Computed values

HSE06 gives V_O near the Al₂O₃/Ge(001) interface (within the amorphous Al₂O₃ layer, 1.4 Å from its boundary with the upper (001) face of Ge (interface 1), 1 Al and 1 Ge in the site's first coordination shell) (remark: one site in one model; shallow levels aren't counted; includes a wider rearrangement of the stack; a lower structure may be missing) a stable defect charge at E_F − E_V = 0, with E_V that of Ge of 2 e and an equilibrium charge state at E_F = E_C in Ge of 0.00 e.
HISS predicts that the •Ge≡Ge3 defect near the GeO₂/Ge(001) interface (d_int = 1.4 Å (in Ge, from interface #2)) (remark: one site in one model; shallow levels aren't counted) has a stable defect charge at E_F − E_V = 0, with E_V that of Ge of 0.00 e and an equilibrium charge state at E_F = E_C in Ge of -1 e.